1. amorphous In-Zn oxide (In:Zn = 1:1), O atom (bonded to 2 In and 2 Zn; 3.35 Å from the defect) (the higher in coupling of 2 such) at an O vacancy (charge 0; the missing O was bonded to 1 In and 2 Zn; nearest metals Zn at 1.7 Å, In at 1.8 Å, Zn at 2.3 Å, Zn at 3.4 Å and Zn at 3.5 Å): r²SCAN (remark: such values missed their lab check; a learned potential made the glass; the structure isn't a minimum in HSE06) C_Q (e²qQ/h) of ¹⁷O 2.76 MHz, electric-field-gradient (EFG) asymmetry η 0.65
2. the reaction TiI4* → TiI3* + I* on Si-terminated C54-TiSi2(111) precovered with 3.7 N(CH3)2 per nm², 1.36 nm² cell: rev-vdW-DF2 (remark: the surface itself rearranges; the layer rearranges into a higher form than its reference, and a lower one may exist) Ti–I distance in the transition state, breaking bond 3.56 Å, imaginary frequency of the transition state (magnitude, rigid slab) 25 cm^-1, Bader charge on the adsorbate in the transition state (net) -0.54 e, zero-point vibrational energy correction to the forward reaction barrier -0.01 eV
3. single Sn adatom on bare Ti-terminated TiN(111): RPBE (remark: the same calculation in r2SCAN+rVV10 missed its lab check on barriers; the program warned about an electronic state; the slab's magnetism may be an artefact) adatom migration barrier for hopping in the most favourable direction 0.104 eV
4. monoclinic gallia, Se substituting for O, O site, CN = 3 (Ga), d_avg = 1.91 Å, M = 1 μB (q = +3), 0 μB (q = +2): DD-r²SCAN (remark: one charge is never the lowest (negative U); such values missed their lab check) spectral width of the emission at T = 0 K (e⁻ capture, initial q = +3) 0.54 eV
5. the transition state of the gas-phase abstraction SiF4 + GeH3 → SiF3 + GeH3F, doublet path: ωB97X-D3(BJ) imaginary-mode wavenumber (magnitude) 154 cm^-1, d(Si–Ge) of the additional bond between the reactants 2.78 Å, Si-Ge MBO (additional reactant–reactant bond) 0.43, Hirshfeld partial charge summed over the first reactant's atoms -0.26 e, net spin population (α − β) on the first reactant moiety 0.74
6. layered hexagonal (held flat) GaN with Mg on 16.7% of the cation sites and Zr on 16.7% of the cation sites, clamped to the wurtzite phase's (0001) plane at 0% biaxial strain, one quasi-random Ga32Mg8Zr8N48 cell: HSE06 on r²SCAN+rVV10 geometries (remark: not checked against measurements) relative energy with respect to the wurtzite film 336.8 meV per formula unit
7. W(110) (clean), band of the C-C stretch of CH3 bonded to C (mixed with the wag of CH2 bonded to C and Ru; rock of CH2 bonded to C and Ru; the higher in wavenumber of 2 such; one mode per cell) at the reacting site after the step Ru(dmbd)(CO)3 → Ru(dmbd)(CO)2* + CO* (dmbd = 2,3-dimethylbutadiene), simulation cell of 1.1 nm²: PBEsol (remark: such values missed their lab check in r2SCAN+rVV10; the product may have lower forms) band position (harmonic approximation) 880 cm^-1
8. Mo(110)-(2×1)-O, 0.5 ML O in threefold hollow sites, one impact of a neutral 25 eV Ar atom, normal incidence, aimed 0.1 Å from the highest atom (O), path passing 0.10 Å from O 1.1 Å above the top and 1.65 Å from Mo at the top, slab at 0 K, depth below the host's highest atom (negative above): r²SCAN molecular dynamics (remark: one trajectory, not a mean) rise in potential energy 74.2 fs into the simulation 14.86 eV, rise in potential energy 97.6 fs into the simulation 16.36 eV, rise in potential energy 121.4 fs into the simulation 17.44 eV, rise in potential energy 145 fs into the simulation 14.91 eV, rise in potential energy 169.2 fs into the simulation 13.09 eV, rise in potential energy 209.4 fs into the simulation 7.45 eV
9. ordered GeSe0.75S0.25 (space group P-1, #2), Sn substituting for S, ordered phase of the alloy: HSE06 (remark: a lower state may be missing; a charge may not be stable) PL FWHM (300 K, hole capture, initial charge -1) 0.25 eV
10. cubic yttrium(III) oxide, Zr substituting for Y neighboring Zr substituting for Y, charge -1, spin 1/2, on the Y site with 6 O at a mean 2.28 Å and the Y site with 6 O at a mean 2.28 Å, about C1 symmetry, nucleus: O with 4 Y at 2.23 to 2.31 Å, 4.07 Å from the atom with the most spin: HSE06 ¹⁷O Fermi contact term -8.33 MHz, A_dip(¹⁷O) (A∥ = A_iso + 2A_dip) -2.03 MHz, ¹⁷O quadrupole coupling constant -0.82 MHz, EFG asymmetry (V_xx − V_yy)/V_zz 0.56, local spin population from Voronoi analysis 0.037 electrons, N_s↑ − N_s↓ in the atom's PAW sphere 0.001 electrons
11. the gas-phase abstraction Si(CH3)4 + Cl → Si(CH2)(CH3)3 + HCl: PBE0-D3(BJ)//ωB97X-D3(BJ) (remark: the same calculation in ωB97M-V missed its lab check on activation energies; the saddle lies below the separated products) activation enthalpy at 298 K relative to the separated reactants on the doublet surface -35.2 kJ mol⁻¹
12. AlN(10-10) with 1 ML OH atop surface Al and 1 ML H atop surface N (one per site), band of the Al-O stretch of OH bonded to Al and Hf (one mode per cell) at the reacting site after the step O-H* + Hf(NMe2)4 → O-Hf(NMe2)3* + HNMe2, simulation cell of 0.9 nm²: r²SCAN+rVV10 (remark: not checked against measurements; noisy force constants; the product may have lower forms) I_IR per cell (E ⊥ surface) 33 km/mol